Computed values

hexagonal TbAgSn (space group P6$_3$mc, no. 186) / r2SCAN / resistivity at 300 K (a): 25 μΩ cm / resistivity at 300 K (c): 72 μΩ cm